Computed values

We ran r2SCAN + spin-orbit coupling on C10H6AgNO2 [No. 15] and found that its energy separation of the spin-split valence bands is 0.00 meV, its k-linear spin-splitting coefficient of the valence band is 0.00 eV Å, its spin-orbit-induced spin splitting in the conduction band is 0.00 meV and its conduction-band spin-splitting coefficient α is 0.00 eV Å.

When Sr2PdCu3Ge4 [No. 115] is calculated with r2SCAN, the calculated electronic band gap is 0.00 eV.

We ran r2SCAN on RuRhPt [No. 44] and found that its unscreened free-electron (Drude) plasma energy is 6.89 eV, its lowest principal unscreened plasma frequency is 6.48 eV, its plasmonic figure of merit −ε′/ε″ at 633 nm is 0.84, its percentage of solar radiation absorbed by an opaque slab is 19 %, its luminous transmittance of a 10 nm thick film is 9 % and its spectral width of the indefinite-permittivity range is 0.00 eV.

We ran r2SCAN+rVV10 on Sr2LaGaO [No. 123] and found that its density of electronic states at εF is 0.20 per eV per atom.

When V2CoNi5 [No. 55] is calculated with r2SCAN, the Js is 0.16 T and the P(EF) is 94 %.

When Sr2Au5Sn2 [No. 12] is calculated with r2SCAN, the elastic stiffness C11 is 78.8 GPa, the elastic stiffness C12 is 36.6 GPa, the elastic stiffness C13 is 52.7 GPa, the elastic stiffness C22 is 88.5 GPa, the elastic stiffness C23 is 53.9 GPa and the elastic stiffness C33 is 95.7 GPa.

When Cu2SbF8 [No. 12] is calculated with r2SCAN+U, the formation energy is -2.06 eV atom⁻¹.

We ran r2SCAN+U on Cs2MnNpO6 [I4/mmm] and found that its net magnetic moment μ is 0.00 μB per atom.

We ran r2SCAN on Y3Al2Ge4 [No. 12] and found that its imaginary part of the interband dielectric function at 0.5 eV is 31, its imaginary part of the interband dielectric function at 0.75 eV is 18, its imaginary part of the interband dielectric function at 1 eV is 17, its imaginary part of the interband dielectric function at 1.25 eV is 17, its imaginary part of the interband dielectric function at 1.5 eV is 18 and its imaginary part of the interband dielectric function at 2 eV is 20.

When Rb4GaBr7 [No. 5] is calculated with r2SCAN+rVV10, the formation energy relative to the convex hull is 72 meV per atom, the crystal binding energy relative to isolated atoms is 3.00 eV atom⁻¹ and the density is 3.66 g/cm³.

We ran r2SCAN+rVV10 on Ta2Se3S [No. 187] and found that its K0 is 50 GPa.

When La2NiRu [P21/m] is calculated with r2SCAN, the number of electrons in occupied 5d states per La atom is 2.2, the band center ε_5d − EF of occupied La states is -1.87 eV, the number of electrons in occupied 4f states per La atom is 0.2, the band center ε_4f − EF of occupied La states is -1.37 eV, the number of electrons in occupied 3d states per Ni atom is 8.9 and the band center ε_3d − EF of occupied Ni states is -1.60 eV.

We ran r2SCAN on Rh2InSn [P4/mmm] and found that its total DOS at the Fermi energy calculated with SOC is 0.45 per eV per atom.

When C17H15NO [No. 2] is calculated with r2SCAN+rVV10 shifted to the HSE06 gap, the n∞ is 1.84, the high-frequency dielectric constant is 3.38, the real part of the complex refractive index at 589 nm is 1.91, the optical birefringence (λ → ∞) is 0.339, the birefringence Δn at 589 nm is 0.420 and the Abbe value is 15.

We ran r2SCAN on PtAl4B [I41/amd] and found that its mean interband ε″ (800–2500 nm) is 12.

When NaIrAs [No. 129] is calculated with r2SCAN, the first-neighbor distance r(Ir–As) is 2.48 Å and the first-neighbor distance r(Na–As) is 3.02 Å.

We ran r2SCAN on Mg5Au3 [No. 140] and found that its CIE 1976 lightness is 93, its a* (CIELAB colour) is 0.00, its b* is 2 and its chroma (C*ab) is 2.

We ran r2SCAN+rVV10 on CaAgUSe4 [No. 74] and found that its formation energy is -1.29 eV atom⁻¹.

We ran r2SCAN on YSc2Mg [P4/mmm] and found that its orbital-resolved DOS at EF for Y 4d (eV⁻¹ per Y atom) is 0.83 and its orbital-resolved DOS at EF for Sc 3d (eV⁻¹ per Sc atom) is 0.76.

We ran r2SCAN shifted to the HSE06 gap on CuZnP4O12 [No. 15] and found that its n∞ is 1.60, its high-frequency dielectric constant is 2.57, its real part of the complex refractive index at 589 nm is 1.61, its optical birefringence (λ → ∞) is 0.065, its birefringence Δn at 589 nm is 0.072 and its Abbe value is 70.

We ran r2SCAN on WNiPt [No. 44] (remark: metallic, and in good metals electrons carry most of the heat) and found that its B/G is 2.36, its longitudinal sound velocity is 5.13 km/s, its transverse sound velocity is 2.67 km/s, its average sound velocity is 2.99 km/s, its characteristic Debye temperature Θ is 372 K and its minimum phonon thermal conductivity is 1.0 W/(m K).

We ran r2SCAN on BaPd2InSb [No. 129] and found that its orbital-resolved DOS at EF for Ba 5d (eV⁻¹ per Ba atom) is 0.78, its orbital-resolved DOS at EF for Pd 4d (eV⁻¹ per Pd atom) is 0.39, its orbital-resolved DOS at EF for In 5s (eV⁻¹ per In atom) is 0.051, its orbital-resolved DOS at EF for In 5p (eV⁻¹ per In atom) is 0.97, its orbital-resolved DOS at EF for Sb 5s (eV⁻¹ per Sb atom) is 0.045 and its orbital-resolved DOS at EF for Sb 5p (eV⁻¹ per Sb atom) is 0.80.

We ran r2SCAN on Sr4Pt2Al3 [No. 12] and found that its density of electronic states at εF is 0.41 per eV per atom.

We ran r2SCAN+rVV10 on C4H2OS4 [No. 14] and found that its number of electrons in occupied 2p states per C atom is 2.6, its centre of gravity of the occupied C 2p states with respect to the top of the valence band is -6.31 eV, its number of electrons in occupied 1s states per H atom is 0.6, its centre of gravity of the occupied H 1s states with respect to the top of the valence band is -6.91 eV, its number of electrons in occupied 2p states per O atom is 4.5 and its centre of gravity of the occupied O 2p states with respect to the top of the valence band is -4.99 eV.